First-principles data

At the PBEsol + Boltzmann transport with a constant mean free path level, ZrSb in P213 (r2SCAN structure) (remark: the same calculation in r2SCAN missed its lab check; the mean Hall coefficient's sign depends on the scattering that is assumed) shows an ordinary weak-field Hall coefficient at 295 K (negative if electron-like) of 0.760 ×10⁻¹⁰ m³/C.
At the ωB97M-V//ωB97X-D3(BJ) level, the gas-phase dissociation Ta(NtBu)(NMe2)2 → Ta(NtBu)(NMe2) + NMe2 (remark: not checked against measurements) shows a bond dissociation energy at 0 K of 3.93 eV.
At the HSE06 on r2SCAN geometries level, an O atom (bonded to 3 In and 1 Ga; 2.58 Å from the defect) at an O vacancy holding two H (charge 0; as two H on metals; the missing O was bonded to 3 In and 1 Ga; nearest metals Ga at 1.9 Å, In at 2.2 Å, In at 2.3 Å, In at 2.5 Å and In at 3.4 Å) in amorphous In-Ga oxide (In:Ga = 2:1) (remark: such values missed their lab check; a learned potential made the glass) shows a quadrupole coupling C_Q of ¹⁷O of -3.08 MHz.
According to r2SCAN+rVV10, a Ti atom (bonded to 4 F, and to 2 O of the surface) of intact adsorbed TiF4 on α-cristobalite SiO2 (101) with silanol number α_OH = 4.9 nm⁻² (single silanols) (coverage 0.61 × 10¹⁴ cm⁻²) has a shortest bond length Ti-F of 1.75 Å, a longest bond length Ti-F of 1.83 Å, a shortest bond length Ti-O (to the surface) of 2.30 Å, a longest bond length Ti-O (to the surface) of 2.33 Å and a height above the adsorbate-free surface's top heavy atom of 1.4 Å.
At the ωB97M-V/SMD//B3LYP-D4 level, the second intermediate in the aqueous cleavage of the Ge-N bond of Ge(OH)3-NHGe(OH)3 (a cluster model of the oxidised surface of a nitride of Ge) by HF (3 further explicit waters, etchant at 1 mol/L, associative path; at this point: adduct) shows a Ge-N Wiberg bond order (bond to the leaving group) of 0.47, an intrinsic atomic orbital charge on the central Ge of 1.75 e, an intrinsic atomic orbital charge on the leaving N of -0.89 e and a Ge-F Wiberg bond order (new bond) of 0.51.
At the LAK on r2SCAN geometries level, a Ga atom (bonded to 5 O; 2.61 Å from the defect) at interstitial H (charge -1; as H on metal; nearest metals Ga at 1.7 Å, In at 1.7 Å, Ga at 2.6 Å, In at 2.9 Å and In at 3.4 Å) in amorphous In-Ga mixed oxide with a molar In-to-Ga ratio of 3:1 (remark: such values missed their lab check; a learned potential made the glass; usually not the lowest form at this charge; includes a lasting rearrangement of the glass) shows a quadrupole coupling C_Q of ⁷¹Ga of 12.7 MHz.
At the transition-state theory on RPBE//r2SCAN+rVV10 level, the reaction AsH3(g) → AsH2* + H* (dissociative adsorption; AsH2 goes to the Ge atom and H to the Si atom) at the two atoms of one dimer (bare Si and bare Ge) on clean Si0.5Ge0.5(001)-2×1, strained to the lattice of Si (−2.0%) (2.36 nm² cell) (remark: r2SCAN+rVV10 missed its lab check on barriers; a higher saddle may lie on the way; one random arrangement of the alloy) shows a log10 of the rate of crossing the barrier in s⁻¹ (from the gas at 1 Torr, per free site, 400 °C) of -1.9, a log10 of the rate of crossing the barrier in s⁻¹ (from the gas at 1 Torr, per free site, 600 °C) of -0.7, a log10 of the rate of crossing the barrier in s⁻¹ (from the gas at 1 Torr, per free site, 800 °C) of 0.1 and a log10 of the rate of crossing the barrier in s⁻¹ (from the gas at 1 Torr, per free site, 1000 °C) of 0.7.
According to DFT (PBEsol), a single Cu adatom on Co-substituted Ta(110) (Co in 1/4 of the top layer) (remark: the added element's arrangement is assumed) has an energy change on exchange with a surface atom of 0.666 eV.
According to r2SCAN meta-GGA, In2O3 (Ia-3) with Nb on 3.12% of the In sites (9.5×10²⁰ cm⁻³) (periodic array of neutral dopants, site beside 6 O, at the undoped r2SCAN lattice, site symmetry 2, no spin-orbit coupling) (remark: not checked against measurements; another form is close in energy, and other methods may prefer it; one dopant per cell can't show mixed charge states) has a number of free electrons per dopant of 2.
At the r2SCAN meta-GGA level, a defect pair of a H interstitial and a N interstitial in 4H-silicon carbide (4H polytype, charge +1, Cs symmetry, local vibrational mode: the highest of 5, mainly a stretch of C-H) shows a share of the mode's kinetic energy (on the defect's H) of 0.93, a share of the mode's kinetic energy (on a C 1.09 Å from the defect's H) of 0.07 and an angle of the motion from the c axis (for the defect's H) of 42 degrees.
At the r2SCAN+rVV10 level, one W adatom on free-standing monolayer 1H-MoS2 with a 21.8° pentagon-heptagon tilt boundary containing Mo-Mo bonds (remark: not checked against measurements; leaving the opening costs more) shows a barrier to pass through the sheet from its deepest site of 0.66 eV.
At the r2SCAN meta-GGA level, cleavage fracture on (111) planes in barium fluoride in Fm-3m (CaF2-type, interlayer spacing 1.79 Å at the cut, F termination on both faces) (remark: on a k-mesh that may miss the band edges) shows a calculated band gap (at a rigid opening of 1.4 Å) of 6.80 eV, a calculated band gap (at a rigid opening of 1.9 Å) of 6.73 eV, a calculated band gap (at a rigid opening of 2.6 Å) of 6.72 eV and a calculated band gap (at a rigid opening of 3.6 Å) of 6.80 eV.
According to harmonic transition-state theory on rev-vdW-DF2, Si2H6* + Cl* → SiH3SiH2* + HCl* on Si-terminated TaSi2(10-12) (remark: this method missed its lab check on barriers; a lower path, on which other bonds change too, may exist) has a log10 of the backward rate constant in s⁻¹ (300 °C, per site at unit coverages) of 3.4.
According to rev-vdW-DF2, the NH3 + Cl → NH2 + HCl reaction with all species adsorbed on Mo(321) (remark: the barrier may be too low, as DFT didn't follow the whole path) has a N-H distance in the transition state (breaking bond) of 2.26 Å, a H-Cl distance in the transition state (forming bond) of 1.32 Å, a magnitude of the transition state's imaginary frequency (rigid slab) of 328 cm-1, a net Bader charge on the adsorbate in the transition state of -0.56 e and a zero-point correction to the forward barrier of -0.15 eV.
At the LAK on r2SCAN geometries level, a Zn atom (bonded to 4 O; 3.43 Å from the defect) at interstitial H (charge -1; as H on metal; nearest metals Ga at 1.6 Å, Zn at 2.1 Å, Ga at 3.2 Å, Zn at 3.4 Å and In at 3.7 Å) in amorphous InGaZnO4 with a low mass density of 4.75 g cm⁻³ (remark: such values missed their lab check; a learned potential made the glass; usually not the lowest form at this charge; the sign means little, as η is near 1) shows a quadrupole coupling C_Q of ⁶⁷Zn of 19.8 MHz.
At the optB88-vdW//r2SCAN+rVV10 level, (1-ethyl-1,4-cyclohexadiene)(ethylbenzene)ruthenium adsorbed on hydroxylated monoclinic ZrO2 (-111) surface with a bridging OH density of 4.5 nm⁻² (1.33 nm² surface unit cell) (remark: not checked against measurements) shows a molecular adsorption energy (negative if bound) of -1.19 eV.
At the RPBE//rev-vdW-DF2 level, Ru(hfac)2 adsorbed on Ru(0001) (hfac: hexafluoroacetylacetonate) (remark: the same calculation in rev-vdW-DF2 missed its lab check) shows a formation energy (against Ru(s), H2O(g), CH4(g), HF(g) and H2(g)) of 23.91 eV.
According to HSE06 hybrid DFT, near-interfacial nitrogen vacancy in the SiO2/GaN(1-100) system (GaN side of interface 2, depth 3.4 Å, 4 Ga first neighbours) (remark: one site in one model; a metastable level; this method missed its lab check; includes rebonding) has a vertical level above valence band of GaN (charge +3 to +2) of 1.66 eV, a relaxation energy after the vertical transition (charge +3 to +2) of 1.04 eV, a vertical level above valence band of GaN (charge +2 to +3) of -0.29 eV, a relaxation energy after the vertical transition (charge +2 to +3) of 0.92 eV and a mass-weighted displacement ΔQ between the charge states (+3/+2) of 4.6 amu^½ Å.
According to a mean-field microkinetic model on optB88-vdW//rev-vdW-DF2 (worse than guessing on published processes), the Ir(C2H4)2(acac)/B2H6 thermal ALD process for Ir on Ir(111) (doses: 10 Pa for 2 s then 100 Pa for 10 s, with 5 s purges, acac: acetylacetonate) (remark: this model missed its lab check; the model has no sink for the precursor's carbon, so any that stays limits growth; saturation is unsure, as dense layers rebuild the surface; unlimited, CVD-like growth from an endless supply of gas, with solid B favoured) has a net Ir growth per cycle (300 °C) of 0.21 atoms/nm² and a net Ir growth per cycle (400 °C) of 2.3 atoms/nm².
According to B2GP-PLYP-D3(BJ)//ωB97X-D3(BJ), the gas-phase ion-pair formation e⁻ + dmbd → CH3C(CH2)C(CH)CH3⁺ (rearranged) + H⁻ + e⁻ (parent molecule: 2,3-dimethyl-1,3-butadiene) (remark: not checked against measurements) has a thermochemical threshold energy at 0 K of 10.35 eV.
According to HSE06 hybrid DFT, an adatom of Ti on the Se face of free-standing Janus 2H-WSSe monolayer has a most stable charge with Fermi level in mid gap of 1 e, a highest stable charge of 1 e and a lowest stable charge of 0.00 e.
At the B2GP-PLYP-D3(BJ)//ωB97X-D3(BJ) level, dissociative electron attachment to gas-phase CH2ClBr yielding H⁻ and CHClBr (remark: not checked against measurements) shows a thermochemical threshold energy at 0 K of 3.50 eV.
At the HSE06 hybrid DFT level, the tetragonal P42/nmc phase of HfO2 with 12.5% Si on cation sites, the dopants filling neighbouring cation planes one after another, planes normal to the polar phase's b axis (fully relaxed Hf28Si4O64 supercell) (remark: not checked against measurements) shows a shortest edge of the pseudocubic cell of 4.975 Å, a middle edge of the pseudocubic cell of 5.053 Å and a longest edge of the pseudocubic cell of 5.124 Å.
At the r2SCAN meta-GGA level, F at an interstitial site in amorphous In-Zn oxide (In:Zn = 5:1 at. ratio) (fluoride site at q = -1, bond lengths F–Zn 1.94 Å and F–In 2.15 Å, E_F at the CBM, referenced to ½F2) (remark: a learned potential made the glass; not checked against measurements; one site in one model) shows a formation energy (charge -1) of -2.84 eV.